DFT results

ωB97M-V//ωB97X-D3(BJ) run on gas-phase reaction SiCl(CH3)3 + B(OH)(OSiH3)2 → Si(CH3)3(OB(OSiH3)2) + HCl, second reactant: a molecular model of boron's hydroxyl; surface modeled: silica finished: transmission coefficient κ (Eckart tunneling, highest TS, 100 °C) = 1, transmission coefficient κ (Eckart tunneling, highest TS, 200 °C) = 1, transmission coefficient κ (Eckart tunneling, highest TS, 300 °C) = 1, transmission coefficient κ (Eckart tunneling, highest TS, 400 °C) = 1
PBEsol ΔSCF on r²SCAN+rVV10 geometries run on bare Cu(111), Cl atom (bonded to 3 Cu of the surface) of reacted SiCl4 (split into Cl3Si (on Cu) and Cl (on Cu)), coverage 1.14 per nm² (remark: not checked against measurements; other products may be lower) finished: Cl 2p3/2 binding energy shift relative to Cl bonded to Si in gas-phase SiCl4 (work function of the adsorbate-free surface added) = -3.38 eV
PBEsol + Boltzmann transport with a constant relaxation time run on β-TiCu3, relaxed using the r2SCAN functional, a the shortest axis and b the longest (remark: the same calculation in r2SCAN missed its lab check on Hall coefficients for a constant mean free path; the mean Hall coefficient's sign depends on the scattering that is assumed; so anisotropic that a polycrystal's value can lie far from the mean) finished: ordinary Hall coefficient R_0 at 295 K in a weak field parallel to a (negative for electron-like carriers) = -1.77 ×10⁻¹⁰ m³/C, initial slope dρ_H/dB of the ordinary Hall resistivity for B ∥ b at 295 K (negative if electron-like) = -0.378 ×10⁻¹⁰ m³/C, ordinary weak-field Hall coefficient at 295 K with the field along the c axis (negative for electron-like carriers) = -0.453 ×10⁻¹⁰ m³/C, ordinary Hall coefficient R_0 in the weak-field limit at 295 K, averaged over directions (negative for electron-like carriers) = -0.868 ×10⁻¹⁰ m³/C
HSE06 ΔSCF on r²SCAN+rVV10 geometries run on Si(100)-(2×1), with one OH and one H on each dimer, and every OH on the same side of the row, C atom (in C2H4O; bonded to 3 H and C) of reacted MeCHO (inserted into a surface Si-Si bond), coverage 0.85 per nm² (remark: not checked against measurements; other products may be lower) finished: core-level C 1s binding-energy shift (relative to C bonded to 3 H and C in gaseous MeCHO) = -2.12 eV
PBE0-D3(BJ) on r²SCAN+rVV10 geometries run on amorphous Si40C44H60 (SiC:H, [H] = 42 at.%), one CO2 molecule, most stable location in one simulation box, center-to-nearest-atom distance in undisturbed glass: 2.87 Å, shortest contact: O···H 2.44 Å (remark: not checked against measurements; the glass is a bond-switching model; for the intact gas, which may also react with the glass) finished: solution energy E_sol (gas-phase reference, negative = bound) = -0.40 eV
r²SCAN-D4//ωB97X-D3(BJ) run on loss of Cl⁻ from InCl(NH3) on gas-phase electron attachment to leave neutral In(NH3) (remark: not checked against measurements) finished: E_th (thermochemical, 0 K) = 1.01 eV
HSE06 on r²SCAN+rVV10 geometries run on 5-layer stack of MoS2 in AbA BcB CaC AbA BaB stacking, bottom-up stacking notation, uppercase anions (remark: not checked against measurements) finished: absolute Γ-point VBM position (referenced to the vacuum above) = -5.798 eV, VBM weight on layer 1 from the bottom = 2 %, VBM weight on layer 2 from the bottom = 13 %, VBM weight on layer 3 from the bottom = 36 %, VBM weight on layer 4 from the bottom = 39 %, VBM weight on layer 5 from the bottom = 10 %
optB88-vdW//rev-vdW-DF2 run on adsorbed Al(N(CH3)2)2I on the Al-terminated (110) surface of γ-TiAl (remark: the same calculation in rev-vdW-DF2 missed its lab check on binding energies) finished: G_ads (harmonic), 10 Pa, 200 °C = -1.32 eV, G_ads (harmonic), 10 Pa, 300 °C = -1.00 eV, G_ads (harmonic), 10 Pa, 400 °C = -0.67 eV
transition-state theory on ωB97M-V//r²SCAN+rVV10 run on amorphous SiO2 with 4.1 OH/nm², reaction O-[C5H13O2Si]* + Hf(NEtMe)4 → O-Hf(NEtMe)3* + [C5H13O2Si]NEtMe (Hf(NEtMe)4 = tetrakis(ethylmethylamido)hafnium) at a full inhibitor layer of trimethoxy(propyl)silane (bound by Si(nPr)(OMe)3 + H* → SiC5H13O2* + CH4O; 2.8 per nm²), less one molecule per cell,, A = 1.45 nm², P = 10 Pa (remark: not checked against measurements; crowded by its periodic images; one patch of a glass that a learned potential made; the slab has a lower form; with estimated vibrations) finished: log10(r_net / s⁻¹) per site at 150 °C, competing reactions neglected = -18.3, log10(r_net / s⁻¹) per site at 250 °C, competing reactions neglected = -16.3, log10(r_net / s⁻¹) per site at 350 °C, competing reactions neglected = -14.9
PBE0-D3(BJ)/SMD//B3LYP-D4 run on the aqueous cleavage of the Si-N bond of Si(NH2)2F-NHSiH3 (a cluster model of silicon nitride) by HF, 3 further explicit waters, etchant at 1 mol/L, associative path (remark: this method missed its lab check) finished: ΔG(separated reactants → reactant complex) at 25 °C = 13.4 kJ mol⁻¹, G(TS1) − G(separated reactants) for Si–F formation at 25 °C = 26.7 kJ mol⁻¹, free-energy difference at 25 °C (first intermediate, an adduct, minus separated reactants) = -46.6 kJ mol⁻¹, Gibbs energy at 25 °C of the second transition state, where the silicon–oxygen bond forms, referenced to infinitely separated reactants = 13.3 kJ mol⁻¹, second-intermediate free energy referenced to the free reactants (adduct, 25 °C) = 8.9 kJ mol⁻¹, relative free energy of TS3 (3 H transfers, 25 °C, isolated reactants = 0) = 5.8 kJ mol⁻¹
rev-vdW-DF2 run on Co(cyclo[CCHCHCHCH])Cp adsorbed on Al/Co-terminated CoAl(110) finished: sum of net atomic Bader charges over the adsorbate = -0.93 e, ΔΦ upon adsorption (1 adsorbate per 1.6 nm²) = -0.72 eV, highest adsorbate normal-mode frequency (harmonic approximation) = 3150 cm⁻¹
DFT-LDA run on Mg/Ta co-doped rocksalt AlN with 25% Mg and 12.5% Ta on the cation sites, zero stress, one Al30Mg12Ta6N48 special quasirandom structure (SQS) (remark: not checked against measurements) finished: lattice parameter a = 4.140 Å
binary-encounter-Bethe (BEB) theory on Hartree-Fock orbitals with an ωB97M-V threshold run on gaseous As(SH)2, name: bis(sulfanyl)arsenic (remark: not checked against measurements) finished: total electron-impact ionization cross section Q_ion(8 eV) = 0.0782 Å², total electron-impact ionization cross section Q_ion(10 eV) = 0.444 Å², total electron-impact ionization cross section Q_ion(12 eV) = 1.28 Å², total electron-impact ionization cross section Q_ion(15 eV) = 3.15 Å², total electron-impact ionization cross section Q_ion(20 eV) = 6.13 Å², total electron-impact ionization cross section Q_ion(30 eV) = 9.67 Å²
r²SCAN+rVV10 on r²SCAN geometries run on Mg atom dissolved interstitially in amorphous AlN, total charge +2, E_F halfway between the band edges, sample mean over cells with the metal at each cell's lowest-energy site (remark: not checked against measurements; a learned potential made the glass; the glass settled further in some cells) finished: solution energy relative to bulk Mg = -0.03 eV, solution energy (atomic Mg reference) = -1.84 eV
r²SCAN+rVV10 run on protonic defect (H⁺ bound to N) at the 180° domain wall parallel to (10-10) in wurtzite AlN, zigzag IDB*, defect charge +1 e, 1 defect/185 Å² of domain wall (remark: not checked against measurements; uncorrected for its images' field, which can attract the wall) finished: E_b to the domain wall (positive if attractive) = 0.554 eV, absolute value of the defect energy difference between the two domains = 0.000 eV
HSE06 on r²SCAN geometries run on low-density a-InGaZnO4 (ρ = 4.75 g/cm³), O atom (bonded to 2 In, 1 Ga and 1 Zn; 3.98 Å from the defect) at interstitial H (charge +1; as a hydroxyl; nearest metals Zn at 2.5 Å, In at 2.6 Å, Ga at 2.6 Å, Zn at 2.6 Å and Zn at 2.8 Å) (remark: such values missed their lab check; a learned potential made the glass; includes a lasting rearrangement of the glass; the sign means little, as η is near 1) finished: C_Q(¹⁷O) = 2.57 MHz